{"compound": "[GeOF(OH)]²⁻ dissolved in water", "system": "trigonal-pyramidal geometry, singlet state", "method": "B3LYP-D4/C-PCM with 12 explicit outer waters", "average bond distance r(Ge–F) [Å]": 1.969, "mean Ge=O distance [Å]": 1.788, "average Ge–O distance to the hydroxo ligands [Å]": 1.957, "number of solute–H···OH₂ hydrogen bonds to the outer waters": 0.00, "number of H-bonds accepted from outer-shell waters": 6}